Simulation summary

Q: What does r2SCAN+rVV10 give for Ba3ZnO4 (space group #167)?
A: The lattice thermal conductivity in its best direction at 300 K by the Boltzmann equation in r2SCAN is 2.25 W/(m K).

Q: What does r2SCAN+rVV10 give for Cu2CdSiSe4 (space group Pmn21)?
A: The lattice thermal conductivity in its best direction at 300 K by the Boltzmann equation in r2SCAN is 3.13 W/(m K).